First-principles data

a-Si3N4 surface bearing 4.3 NH2 groups and 4.3 NH groups per nm², reaction Ru(tmm)(CO)3 → Ru(tmm)(CO)2* + CO (Ru(tmm)(CO)3 = tricarbonyl(trimethylenemethane)ruthenium) at a full inhibitor layer of 1,2,4-triazole (bound by triazole + NH2* → C2H2N3* + NH3; 3.4 per nm²), 1.16 nm² cell by optB88-vdW//r²SCAN+rVV10 (remark: not checked against measurements; a higher saddle may lie on the way; its edge-sharing tetrahedra may be unusually reactive; one patch of a glass that a learned potential made; the slab has a lower form) -> barrier height measured from the adsorbed state 1.91 eV
α-cristobalite SiO2(101) with 4.9 single silanols per nm², etch step (*O)SiF3 + COF2(g) → *OCOF + SiF4(g) (COF2 breaking the last Si-O back bond; once the site has reacted with 2 HF), 1.63 nm² cell by HSE06-D3(BJ)//r²SCAN+rVV10 with a ωB97M-V cluster correction (remark: r2SCAN+rVV10 missed its lab check on barriers) -> barrier height ΔE‡ above the adsorbed pre-reaction complex 2.46 eV, transition-state energy relative to the separated reactants 2.15 eV, ΔE‡_rev (adsorbed products → TS) 2.62 eV, max(E_later − E_earlier) over all pairs of states on the reaction pathway, desorption included 2.46 eV
W(110) (clean surface), reaction C5H14NSi* + NH3 → SiMe3(NMe2) + NH2* at a full inhibitor layer of (dimethylamino)trimethylsilane (bound by SiMe3(NMe2) → SiC5H14N* + ½ H2; 2.0 per nm²), 1.48 nm² cell by optB88-vdW//r²SCAN+rVV10 (remark: r2SCAN+rVV10 missed its lab check on layers' densities and losses; includes a rearrangement of the surface) -> barrier height measured from the adsorbed state 1.21 eV
amorphous Al2O3 with 7.2×10¹⁴ OH/cm², reaction butanal → C4H7O* + H* (as an enolate), 1.11 nm² cell by ωB97M-V//r²SCAN+rVV10 (remark: r2SCAN+rVV10 missed its lab check on barriers; includes a surface proton's move; one patch of a glass that a learned potential made; the slab has a lower form) -> barrier height measured from the adsorbed state 1.17 eV
Cl-terminated Si(001)-(2×1) under −1.5% in-plane strain, reaction H(g) + Cl* → HCl(g) (abstraction by a radical) at a surface Si atom, 2.29 nm² cell by HSE06-D3(BJ)//r²SCAN+rVV10 with a ωB97M-V cluster correction (remark: r2SCAN+rVV10 missed its lab check on barriers) -> ΔE‡ (from the adsorbed state) 0.51 eV, transition-state energy relative to the separated reactants 0.53 eV, ΔE‡_rev (adsorbed products) 1.06 eV, max(E_j − E_i) over all states i and later states j of the reaction path, including the desorbed state 0.53 eV
H-terminated Ge(001)-(2×1) under +1.5% in-plane strain, reaction H* + H* → H2(g) (recombinative desorption) at neighbouring atoms of two dimers in one row (Ge-H and Ge-H), 2.64 nm² cell by HSE06-D3(BJ)//r²SCAN+rVV10 (remark: r2SCAN+rVV10 missed its lab check on barriers) -> barrier height 1.76 eV, ΔE‡_rev (adsorbed products) 0.15 eV
Si(001)-(2×1):H surface, apart from the reacting sites, reaction Ge2H6(g) → GeH3* + GeH3* (dissociative adsorption) at neighbouring atoms of two dimers in one row (bare Ge and bare Ge), 2.36 nm² cell by r²SCAN+rVV10 (remark: this method missed its lab check on barriers) -> ΔE‡ (from the adsorbed state) 0.52 eV, transition-state energy relative to the separated reactants 0.05 eV, activation energy for the back reaction 2.46 eV, overall kinetic barrier (largest cumulative energy climb between any state and a later one) 0.52 eV
TiN(111), with a full layer of O in the places of the next N, and H on one O in three, carrying the product of Mo(CO)6 → Mo(CO)5* + CO, reaction Mo(CO)5* + H2 → MoH(CO)5* + H* (with that H on an atom that held the fragment), 0.93 nm² cell by rev-vdW-DF2//r²SCAN+rVV10 (remark: not checked against measurements; the precursor's own reaction is doubtful; the saddle may be that of another motion) -> barrier height measured from the adsorbed state 0.81 eV, transition-state energy relative to the separated reactants 0.70 eV
clean amorphous HfO2 surface, etch step Br2(g) → Br (on 1 Hf) + Br (on 2 Hf and 1 O) (Br2 breaking its Br-Br bond), 1.19 nm² cell by HSE06-D3(BJ)//r²SCAN+rVV10 (remark: not checked against measurements; a lower path may exist; one patch of a glass that a learned potential made) -> activation barrier relative to the initial state 0.07 eV, transition-state energy relative to the separated reactants -0.99 eV, energy barrier for the back reaction 0.25 eV, overall barrier height, max(E_j − E_i) for state j after state i 0.07 eV
amorphous Ta2O5 with 4.7×10¹⁴ OH/cm², reaction HfI4 → HfI3* + I*, 1.27 nm² cell by HSE06-D3(BJ)//r²SCAN+rVV10 (remark: r2SCAN+rVV10 missed its lab check on barriers; a lower path may exist; includes a surface proton's move; one patch of a glass that a learned potential made; the saddle covers only part of the step; the slab has a lower form) -> barrier height measured from the adsorbed state 0.82 eV
H-terminated 4H-SiC(0001) (one H per surface Si atom), etch step (*C)2SiH2 + H(g) → (*C)SiH3 + *C• (H• breaking the Si-C back bond, from the Si side; once the site has reacted with 1 H2), 0.98 nm² cell by RPBE//r²SCAN+rVV10 (remark: r2SCAN+rVV10 missed its lab check on barriers; a lower path may exist; on the hexagonally stacked one of this polytype's two terraces; semilocal DFT tends to lower or remove radicals' barriers) -> barrier height ΔE‡ above the adsorbed pre-reaction complex 0.16 eV, transition-state energy relative to the separated reactants 0.24 eV, E_a,overall (largest value of later-state energy minus earlier-state energy) 0.24 eV
clean GaN(000-1) 2x2, Ga adatom model, reaction AlCl3(g) → AlCl2* + Cl* (dissociative adsorption; AlCl2 goes to the N rest atom and Cl to the Ga adatom) at an adatom and the nearest rest atom (bare Ga and bare N), 1.05 nm² cell by r²SCAN+rVV10 (remark: this method missed its lab check on barriers) -> ΔE‡ (from the adsorbed state) 0.64 eV, transition-state energy relative to the separated reactants -3.84 eV, activation energy for the back reaction 1.05 eV